Calculated properties

| Compound | Space group | Case | Functional | Average DOS within approximately ±0.2 eV of the Fermi level [states/eV per atom] | Strain energy per atom [meV/atom] | Mean in-plane stress σ$_∥$ (positive = tensile) [GPa] |
|---|---|---|---|---|---|---|
| ordered Sn$_{0.2}$Ge$_{0.2}$Si$_{0.6}$ | R3m, rhombohedral | (0001) biaxial strain, ε = +2% | GGA-PBEsol | 0.059 | 8.660 | 3.013 |